First-principles data

Q: What does rev-vdW-DF2 give for Mo(C6H6)(CO)* on O-precovered Mo(110), 8.0 O nm⁻² (in-plane cell area 1.12 nm²) (remark: the layer rearranges into a higher form than its reference, and a lower one may exist)?
A: The shortest Mo-Mo bond length at the adsorbate/surface interface is 2.58 angstrom, the nearest surface Mo distance from adsorbate C is 2.16 angstrom, the nearest surface Mo distance from adsorbate O is 2.15 angstrom, the longest molybdenum-carbon bond length in the adsorbate is 2.41 angstrom, the longest C–C bond in the adsorbed species is 1.43 angstrom and the r(C–O) within the adsorbate is 1.33 angstrom.